{"compound": "ZnIn₃AsSe₄", "space_group": "P1, triclinic", "system": "negative charge carriers (e⁻)", "method": "HSE06 + SOC", "Seebeck coefficient α for a doping density of 1e+18/cm³ at room temperature [μV/K]": -235, "Seebeck coefficient α for a doping density of 1e+19/cm³ at room temperature [μV/K]": -83, "Seebeck coefficient α for a doping density of 1e+20/cm³ at room temperature [μV/K]": -23}
{"compound": "In₃SbS₆", "space_group": "P2₁/m, monoclinic", "system": "negative charge carriers (e⁻)", "method": "r2SCAN + SOC", "Seebeck coefficient α for a doping density of 1e+18/cm³ at room temperature [μV/K]": -561, "Seebeck coefficient α for a doping density of 1e+19/cm³ at room temperature [μV/K]": -363, "Seebeck coefficient α for a doping density of 1e+20/cm³ at room temperature [μV/K]": -174, "Seebeck coefficient α for a doping density of 1e+21/cm³ at room temperature [μV/K]": -50}
{"compound": "NaBrO2·3H2O", "space_group": "P-1", "system": "electrons", "method": "HSE06 + SOC", "Seebeck coefficient α for a doping density of 1e+18/cm³ at room temperature [μV/K]": -637, "Seebeck coefficient α for a doping density of 1e+19/cm³ at room temperature [μV/K]": -439, "Seebeck coefficient α for a doping density of 1e+20/cm³ at room temperature [μV/K]": -242, "Seebeck coefficient α for a doping density of 1e+21/cm³ at room temperature [μV/K]": -68}
{"compound": "Al2TiO5", "space_group": "Cmc21", "system": "electrons", "method": "r2SCAN + SOC", "Seebeck coefficient α for a doping density of 1e+18/cm³ at room temperature [μV/K]": -737, "Seebeck coefficient α for a doping density of 1e+19/cm³ at room temperature [μV/K]": -539, "Seebeck coefficient α for a doping density of 1e+20/cm³ at room temperature [μV/K]": -342, "Seebeck coefficient α for a doping density of 1e+21/cm³ at room temperature [μV/K]": -151}
{"compound": "Zr₂Ni₂GaBi", "space_group": "I4̄2d, tetragonal", "system": "negative charge carriers (e⁻)", "method": "r2SCAN + SOC", "remark": "The undoped crystal's own electrons and holes change the coefficient by 10 μV/K or more up to 10¹⁸ per cm³ at 600 K and up to 10¹⁹ at 900 K, and the second set's often at heavier doping and lower temperature too. Those values hang on the gap, and on giving electrons and holes the same relaxation time. HSE06 gives these bands a gap of 0.60 eV", "Seebeck coefficient α for a doping density of 1e+18/cm³ at room temperature [μV/K]": -560, "Seebeck coefficient α for a doping density of 1e+19/cm³ at room temperature [μV/K]": -364, "Seebeck coefficient α for a doping density of 1e+20/cm³ at room temperature [μV/K]": -185, "Seebeck coefficient α for a doping density of 1e+21/cm³ at room temperature [μV/K]": -50}
{"compound": "orthorhombic-I HfO₂", "system": "negative charge carriers (e⁻)", "method": "r2SCAN + SOC", "Seebeck coefficient α for a doping density of 1e+18/cm³ at room temperature [μV/K]": -648, "Seebeck coefficient α for a doping density of 1e+19/cm³ at room temperature [μV/K]": -450, "Seebeck coefficient α for a doping density of 1e+20/cm³ at room temperature [μV/K]": -254, "Seebeck coefficient α for a doping density of 1e+21/cm³ at room temperature [μV/K]": -83}
{"compound": "RbSbBrF₃", "space_group": "P1̄, triclinic", "system": "negative charge carriers (e⁻)", "method": "HSE06 + SOC", "Seebeck coefficient α for a doping density of 1e+18/cm³ at room temperature [μV/K]": -496, "Seebeck coefficient α for a doping density of 1e+19/cm³ at room temperature [μV/K]": -300, "Seebeck coefficient α for a doping density of 1e+20/cm³ at room temperature [μV/K]": -128, "Seebeck coefficient α for a doping density of 1e+21/cm³ at room temperature [μV/K]": -48}
{"compound": "Sc₂Rh₅AlB₂", "space_group": "P4/mbm, tetragonal", "system": "mobile holes (h⁺)", "method": "r2SCAN + SOC", "remark": "The undoped crystal's own electrons and holes change the coefficient by 10 μV/K or more up to 10²¹ per cm³ at 300 K, up to 10²¹ at 600 K and up to 10²¹ at 900 K, and the second set's often at heavier doping and lower temperature too. Those values hang on the overlap, and on giving electrons and holes the same relaxation time. r2SCAN can close a real gap. HSE06 gives these bands no gap", "Seebeck coefficient α for a doping density of 1e+18/cm³ at room temperature [μV/K]": 26, "Seebeck coefficient α for a doping density of 1e+19/cm³ at room temperature [μV/K]": 26, "Seebeck coefficient α for a doping density of 1e+20/cm³ at room temperature [μV/K]": 25, "Seebeck coefficient α for a doping density of 1e+21/cm³ at room temperature [μV/K]": 22}
{"compound": "Cu₂BeSnS₄", "space_group": "I4̄2m, tetragonal", "system": "negative charge carriers (e⁻)", "method": "HSE06 + SOC", "Seebeck coefficient α for a doping density of 1e+18/cm³ at room temperature [μV/K]": -323, "Seebeck coefficient α for a doping density of 1e+19/cm³ at room temperature [μV/K]": -149, "Seebeck coefficient α for a doping density of 1e+20/cm³ at room temperature [μV/K]": -88, "Seebeck coefficient α for a doping density of 1e+21/cm³ at room temperature [μV/K]": -28}
{"compound": "CuIn₄SbS₈", "space_group": "R3m, rhombohedral", "system": "mobile holes (h⁺)", "method": "HSE06 + SOC", "Seebeck coefficient α for a doping density of 1e+18/cm³ at room temperature [μV/K]": 661, "Seebeck coefficient α for a doping density of 1e+19/cm³ at room temperature [μV/K]": 467, "Seebeck coefficient α for a doping density of 1e+20/cm³ at room temperature [μV/K]": 268, "Seebeck coefficient α for a doping density of 1e+21/cm³ at room temperature [μV/K]": 68}
{"compound": "WGe₂", "space_group": "Pnma, orthorhombic", "system": "negative charge carriers (e⁻)", "method": "HSE06 + SOC", "Seebeck coefficient α for a doping density of 1e+18/cm³ at room temperature [μV/K]": 4, "Seebeck coefficient α for a doping density of 1e+19/cm³ at room temperature [μV/K]": 4, "Seebeck coefficient α for a doping density of 1e+20/cm³ at room temperature [μV/K]": 1, "Seebeck coefficient α for a doping density of 1e+21/cm³ at room temperature [μV/K]": -23}
{"compound": "SrNiO₃", "space_group": "P6₃mc, hexagonal", "system": "mobile holes (h⁺)", "method": "r2SCAN+U + SOC", "Seebeck coefficient α for a doping density of 1e+18/cm³ at room temperature [μV/K]": 578, "Seebeck coefficient α for a doping density of 1e+19/cm³ at room temperature [μV/K]": 380, "Seebeck coefficient α for a doping density of 1e+20/cm³ at room temperature [μV/K]": 192, "Seebeck coefficient α for a doping density of 1e+21/cm³ at room temperature [μV/K]": 50}